[DFT-HSE06] cubic cesium sodium iron chloride(110) slab, 14.5 Å film: net moment = 0.50 μB per atom
[DFT-r2SCAN] FePd2Se2 (#72): net moment = 0.27 μB per atom
[PBEsol+SOC] La2Fe3 (P-3m1): net moment = 0.76 μB per atom
[r2SCAN+D3(BJ)] Te8VZr3 (#166), two-dimensional structure, 2 layers (remark: doubtful: the cells may be in different spin or electronic states, so their differences needn't come from the stated change): net moment = 0.14 μB per atom
[PBEsol+SOC] FeTaTe2 (#156): net moment = 0.19 μB per atom
[DFT-r2SCAN] Co2FeNi2Pt3(110) slab (#99), 9.4 Å film: net moment = 1.25 μB per atom
[DFT-r2SCAN] CrFrK2O4(100) slab (#121), 9.6 Å film: net moment = 0.12 μB per atom
[DFT-r2SCAN] Fe5Al2 (R-3m): net moment = 1.66 μB per atom